DFT results

| Formula | Symmetry | Case | experiment | Functional | Remark | Result |
|---|---|---|---|---|---|---|
| Sc3Pt3CuGe2 | P-62m | - | - | DFT-PBEsol | without LO-TO splitting | highest zone-center phonon frequency 277 cm-1 |
| cubic VRu3 | No. 221 | (111) facet, 8.7 Å film | - | DFT (r2SCAN) | - | density of states within about 0.2 eV of the Fermi level 0.972 states/eV per atom |
| tetragonal CaMn4Ge6 | No. 121 | (100) facet, 9.5 Å film | - | DFT-PBEsol | - | work function 4.29 eV |
| tetragonal Ba4Sr4Ca5 | No. 87 | (101) facet, 5.5 Å film | - | SOGGA | doubtful: it includes the strain energy of another functional's geometry | surface energy 0.46 J/m2 |
| trigonal CoCuAl | No. 156 | neutral V_Co defect, 27-atom cell, from the pure elements | - | DFT-PBEsol | - | formation energy 1.27 eV |
| NdZnAsO | P4/nmm | - | - | EV93 | - | net magnetic moment 0.75 μB/atom |
| cubic Cu3SbSe4 | No. 215 | Bi_Se defect, 1 in 16 | - | vdW-DF3-opt1 | - | density of states within about 0.4 eV of the Fermi level 0.447 states/eV per atom |
| orthorhombic CoTeI | No. 59 | - | - | rVV10 | - | bulk modulus 33 GPa |
| Ba3Mg2Zn | P4/mmm | - | - | DFT-PBEsol | - | formation energy -0.09 eV/atom |
| cubic V6IrNi | No. 200 | Fe_Ir defect, 1 in 4 | - | r2SCAN+rVV10 | - | substitution energy 1.79 eV |
| orthorhombic V2MoFe | No. 51 | - | - | PET-OMat-S (machine-learned potential) | - | elastic Debye temperature 450.8 K |
| monoclinic In6GaSb7 | No. 12 | - | - | BEEF-vdW | - | density of states within about 0.4 eV of the Fermi level 0.595 states/eV per atom |
| monoclinic CsTaSBr4 | No. 5 | - | - | hybrid DFT (HSE06) | - | mean electron effective mass 1.30 m_e |
| tetragonal TaW5Mo4 | No. 123 | neutral Mo_W defect (site 3 of 3), 40-atom cell | - | DFT-PBEsol | - | density of states within about 0.4 eV of the Fermi level 0.526 states/eV per atom |
| cubic La6CSb2 | No. 225 | (111) facet, 11.5 Å film | - | r2SCAN+D3(BJ) | - | theoretical band gap 0.00 eV |
| monoclinic Hf8C2N3 | No. 12 | - | - | TM | - | density of states within about 0.4 eV of the Fermi level 0.430 states/eV per atom |
| L12 PdCu3 | No. 221 | Nb_Pd defect, 1 in 8 | - | DFT (LDA) | - | density of states within about 0.4 eV of the Fermi level 0.451 states/eV per atom |
| tetragonal Si6C5Ge | No. 115 | neutral Li_i defect, 48-atom cell, from the pure elements | - | DFT (r2SCAN) | doubtful: it includes the strain energy of another functional's geometry | formation energy 0.36 eV |
| monoclinic Ba4Pb2Bi5 | No. 10 | - | - | HISS | - | volume 38.7 Å³/atom |
| tetragonal YNi2Zn4 | No. 139 | (100) facet, 9.5 Å film | - | r2SCAN+rVV10 | - | work function 4.15 eV |
| monoclinic V2CuGa | No. 11 | - | - | r2SCAN+rVV10 | - | density of states within about 0.2 eV of the Fermi level 0.547 states/eV per atom |
| monoclinic Bi2Sb4SeTe8 | No. 12 | - | - | HSEsol | - | theoretical band gap 0.42 eV |
| orthorhombic WPt2 | No. 71 | (010) facet, 9.9 Å film | - | DFT (LDA) | doubtful: it includes the strain energy of another functional's geometry | surface energy 3.45 J/m2 |
| chalcopyrite ZnGeAs2 | - | Be_Zn defect, 1 in 8 | undoped ZnGeAs2 (I-42d): band gap 1.15 eV | DFT (r2SCAN) | - | theoretical widest gap near the Fermi level 0.736 eV; theoretical gap between filled and empty levels 0.736 eV |